Calculated properties

We ran DFT (PBEsol) on orthorhombic NbHf2N3 (space group Cmcm) and found that its a-axis length is 4.458 angstrom, its lattice parameter b is 13.37 angstrom, its unit cell dimension c is 4.453 angstrom, its density is 12.31 g/cm³, its mean nearest-neighbour distance is 2.205 angstrom and its smallest interatomic separation is 2.181 angstrom. When the (001) surface of PtPdTe4 (space group P21/c) (13.3 Å film) is calculated with HSE06 hybrid DFT (remark: doubtful), the workfunction is 4.63 eV. We ran DFT (PBEsol) on Fe substituting for Co (6-fold site) in Co3S4 (space group I41/amd) (1 in 12) (remark: doubtful: the cells may differ in a second way, such as a distortion that only some of them made, so their differences needn't come from the stated change) and found that its energy of substitution is 0.15 eV. We ran PET-OMat-S (machine-learned potential) on trigonal NiCo2Al6 (space group P-31m) and found that its E_f is -0.24 eV/atom. We ran HSE06@PBE on the (001) alpha-cristobalite silicon(IV) oxide surface (space group P41212) (8.8 Å thick layer) and found that its EA is 3.92 eV. As measured, SiO2 (amorphous) has an electron affinity of 0.9 eV (298 K). When the (001) C49 titanium disilicide surface (space group Cmcm) (7.1 Å thick layer) is calculated with r2SCAN meta-GGA (remark: doubtful: it includes the strain energy of another functional's geometry), the γ_surf is 1.69 J/m². We ran DFT (PBEsol) on tetragonal ordered K0.75Na0.25InTe2 (space group P422) and found that its directional harmonic mean hole mass ⟨1/mh*⟩⁻¹ is 0.537 m_e and its alloy formation enthalpy from the I4/mcm parent compounds KInTe2 and NaInTe2 is 2.713 meV atom⁻¹. We ran PBE+D3(BJ) on a two-dimensional (2D) nanosheet of rhombohedral diantimony tritelluride (2-layer-thick film) and found that its cleavage energy is 0.48 J/m². We ran HSE06@PBE on a two-dimensional (2D) nanosheet of monoclinic Bi3SbTe6 (space group Pm) (2-layer-thick film) and found that its calculated minimum direct energy gap is 0.803 eV. When monoclinic ordered W0.5Mo0.5Te1.25S0.25Se0.5 (space group Cm) is calculated with r2SCAN meta-GGA, the calculated largest gap near EF is 0.873 eV and the calculated E_gap (HOMO-LUMO) is 0.873 eV. When Bi3Sb3Se2STe6 (space group Cm) is calculated with MACE-MPA-0+D3(BJ) (machine-learned potential), the B0 is 35 GPa. We ran DFT (PBE) on V_O[0] (next to 4 Zn) in trigonal Zn2MgO3 (space group P31m) (36-atom supercell, referenced to the pure elements) (remark: doubtful: it includes the strain energy of another functional's geometry) and found that its energy of formation is 3.38 eV. When V_Ti[0] in a sheet of ordered Hf0.5Ti0.5S2 (36-atom host supercell) is calculated with DFT (PBE), the workfunction is 6.44 eV. When Te_Pd[0] in monoclinic PdPTe (space group Cm) (24-atom host supercell) is calculated with DFT-LDA, the mean outward NN displacement Δr around the defect is 0.272 angstrom and the displacement d_max of the most displaced host atom is 0.779 angstrom. When monoclinic ordered Ge0.25Si0.75 (space group C2/m) is calculated with DFT (PBE) (remark: doubtful: it includes the strain energy of another functional's geometry), the E_f is 0.01 eV/atom. When Hf_Sc in C15 Al2Sc (space group Fd-3m) (25% Hf substitution) is calculated with DFT (PBE), the near-Fermi-level density of states (DOS, window half-width ≈ 0.4 eV) is 0.475 states/eV per atom.